DFT results

orthorhombic Ti3RhSi3 (titanium rhodium silicide) (Cmcm); DFT-r2SCAN; unscreened plasma energy of free electrons: 2.49 eV; least unscreened plasma energy over polarisations: 2.08 eV; lowest plasmon: 19.31 eV; plasmonic quality −ε1/ε2 at 633 nm: 0.00; sunlight absorbed by an opaque piece: 44 %; daylight through a 10 nm film: 26 %
orthorhombic Ba3Pd2P3 (barium palladium phosphide) (Cmcm); r2SCAN+rVV10; unscreened plasma energy of free electrons: 2.02 eV; least unscreened plasma energy over polarisations: 0.50 eV; lowest plasmon: 11.76 eV; sunlight absorbed by an opaque piece: 64 %; daylight through a 10 nm film: 47 %; width of hyperbolic range: 0.52 eV
trigonal La3SbSe2 (P-3m1); r2SCAN+rVV10; unscreened plasma energy of free electrons: 3.49 eV; least unscreened plasma energy over polarisations: 3.29 eV; lowest plasmon: 1.46 eV; width of clear window above plasmon: 0.00 eV; sunlight absorbed by an opaque piece: 58 %; daylight through a 10 nm film: 59 %
SrPtSn (Pnma); DFT-r2SCAN; unscreened plasma energy of free electrons: 3.47 eV; least unscreened plasma energy over polarisations: 2.85 eV; lowest plasmon: 12.36 eV; plasmonic quality −ε1/ε2 at 633 nm: 0.26; sunlight absorbed by an opaque piece: 45 %; daylight through a 10 nm film: 42 %
monoclinic Ba2Pd6Sb (barium palladium antimonide) (C2/m); DFT-r2SCAN; unscreened plasma energy of free electrons: 3.40 eV; least unscreened plasma energy over polarisations: 2.81 eV; sunlight absorbed by an opaque piece: 48 %; daylight through a 10 nm film: 35 %; width of hyperbolic range: 0.00 eV; mean interband ε2 from 800 to 2500 nm: 24
hexagonal Y3Cu4Ge2 (yttrium copper germanide) (P-62m); DFT-r2SCAN; unscreened plasma energy of free electrons: 3.84 eV; least unscreened plasma energy over polarisations: 3.48 eV; lowest plasmon: 14.52 eV; sunlight absorbed by an opaque piece: 50 %; daylight through a 10 nm film: 27 %; width of hyperbolic range: 0.00 eV
YGa (Pm-3m); DFT-r2SCAN; unscreened plasma energy of free electrons: 4.23 eV; lowest plasmon: 13.63 eV; interband onset: 0.48 eV; plasmonic quality −ε1/ε2 at 633 nm: 0.10; sunlight absorbed by an opaque piece: 39 %; daylight through a 10 nm film: 15 %
orthorhombic Zr-Cu-Al compound ZrCuAl (Imm2); DFT-r2SCAN; unscreened plasma energy of free electrons: 3.63 eV; least unscreened plasma energy over polarisations: 2.93 eV; lowest plasmon: 15.33 eV; sunlight absorbed by an opaque piece: 47 %; daylight through a 10 nm film: 31 %; width of hyperbolic range: 0.00 eV
La2GaBi (Cmcm); r2SCAN+rVV10; unscreened plasma energy of free electrons: 1.79 eV; least unscreened plasma energy over polarisations: 0.82 eV; lowest plasmon: 11.31 eV; sunlight absorbed by an opaque piece: 57 %; daylight through a 10 nm film: 31 %; width of hyperbolic range: 0.00 eV
orthorhombic HfNiP (hafnium nickel phosphide) (Pnma); DFT-r2SCAN; unscreened plasma energy of free electrons: 2.76 eV; least unscreened plasma energy over polarisations: 2.35 eV; lowest plasmon: 20.76 eV; sunlight absorbed by an opaque piece: 50 %; daylight through a 10 nm film: 24 %; width of hyperbolic range: 0.00 eV
trigonal Nb-V-In compound Nb3V8In (P3m1); DFT-r2SCAN; unscreened plasma energy of free electrons: 2.49 eV; least unscreened plasma energy over polarisations: 1.71 eV; lowest plasmon: 11.06 eV; plasmonic quality −ε1/ε2 at 633 nm: 0.02; sunlight absorbed by an opaque piece: 37 %; daylight through a 10 nm film: 15 %
orthorhombic Zr-Ni-Al compound Zr2Ni4Al3 (Cmce); DFT-r2SCAN; unscreened plasma energy of free electrons: 2.66 eV; least unscreened plasma energy over polarisations: 2.54 eV; lowest plasmon: 16.46 eV; plasmonic quality −ε1/ε2 at 633 nm: 0.16; sunlight absorbed by an opaque piece: 41 %; daylight through a 10 nm film: 25 %
cubic Nb6InSi (niobium indium silicide) (Pm-3); DFT-r2SCAN; unscreened plasma energy of free electrons: 3.95 eV; lowest plasmon: 19.31 eV; sunlight absorbed by an opaque piece: 38 %; daylight through a 10 nm film: 19 %; mean interband ε2 from 800 to 2500 nm: 50
orthorhombic Mg-Cu-Zn compound MgCu2Zn6 (Immm); DFT-r2SCAN; unscreened plasma energy of free electrons: 7.79 eV; least unscreened plasma energy over polarisations: 7.58 eV; lowest plasmon: 12.44 eV; plasmonic quality −ε1/ε2 at 633 nm: 0.59; sunlight absorbed by an opaque piece: 22 %; daylight through a 10 nm film: 16 %
trigonal La3MgP2N6 (P-3m1); DFT-r2SCAN; unscreened plasma energy of free electrons: 1.77 eV; least unscreened plasma energy over polarisations: 0.74 eV; lowest plasmon: 1.47 eV; width of clear window above plasmon: 0.90 eV; sunlight absorbed by an opaque piece: 74 %; daylight through a 10 nm film: 77 %
hexagonal Sc-Pt-Sn compound ScPtSn (P-62m); DFT-r2SCAN; unscreened plasma energy of free electrons: 2.99 eV; least unscreened plasma energy over polarisations: 0.97 eV; lowest plasmon: 11.60 eV; sunlight absorbed by an opaque piece: 47 %; daylight through a 10 nm film: 19 %; width of hyperbolic range: 0.41 eV
tetragonal Ca-Au-Ga-Al compound CaAu2GaAl (I-4m2); DFT-r2SCAN; unscreened plasma energy of free electrons: 6.34 eV; least unscreened plasma energy over polarisations: 5.45 eV; lowest plasmon: 12.10 eV; plasmonic quality −ε1/ε2 at 633 nm: 0.91; sunlight absorbed by an opaque piece: 28 %; daylight through a 10 nm film: 29 %
monoclinic YIrSi (yttrium iridium silicide) (P21/c); DFT-r2SCAN; unscreened plasma energy of free electrons: 1.71 eV; least unscreened plasma energy over polarisations: 1.57 eV; lowest plasmon: 17.59 eV; sunlight absorbed by an opaque piece: 50 %; daylight through a 10 nm film: 25 %; width of hyperbolic range: 0.00 eV
tetragonal ThPt2Ge2 (thorium platinum germanide) (P4/nmm); DFT-r2SCAN; unscreened plasma energy of free electrons: 4.23 eV; least unscreened plasma energy over polarisations: 3.03 eV; lowest plasmon: 16.12 eV; sunlight absorbed by an opaque piece: 47 %; daylight through a 10 nm film: 29 %; width of hyperbolic range: 0.00 eV
rhombohedral Ca-Mg-Pd compound Ca3MgPd8 (R3m); DFT-r2SCAN; unscreened plasma energy of free electrons: 3.79 eV; least unscreened plasma energy over polarisations: 3.73 eV; lowest plasmon: 8.74 eV; plasmonic quality −ε1/ε2 at 633 nm: 0.56; sunlight absorbed by an opaque piece: 37 %; daylight through a 10 nm film: 32 %
Y2Ru3Al (R-3m); DFT-r2SCAN; unscreened plasma energy of free electrons: 4.22 eV; least unscreened plasma energy over polarisations: 4.06 eV; lowest plasmon: 15.05 eV; plasmonic quality −ε1/ε2 at 633 nm: 0.24; sunlight absorbed by an opaque piece: 36 %; daylight through a 10 nm film: 21 %
IrAg2Zn8 (Immm); DFT-r2SCAN; unscreened plasma energy of free electrons: 5.82 eV; least unscreened plasma energy over polarisations: 4.66 eV; lowest plasmon: 12.95 eV; plasmonic quality −ε1/ε2 at 633 nm: 0.31; sunlight absorbed by an opaque piece: 35 %; daylight through a 10 nm film: 24 %
monoclinic ScHf3Si4 (scandium hafnium silicide) (Pm); DFT-r2SCAN; unscreened plasma energy of free electrons: 3.09 eV; least unscreened plasma energy over polarisations: 2.74 eV; lowest plasmon: 18.32 eV; sunlight absorbed by an opaque piece: 47 %; daylight through a 10 nm film: 27 %; width of hyperbolic range: 0.00 eV
orthorhombic Sr-Ag-Sn compound Sr3Ag4Sn4 (Immm); DFT-r2SCAN; unscreened plasma energy of free electrons: 3.45 eV; least unscreened plasma energy over polarisations: 3.00 eV; lowest plasmon: 11.35 eV; sunlight absorbed by an opaque piece: 50 %; daylight through a 10 nm film: 34 %; width of hyperbolic range: 0.00 eV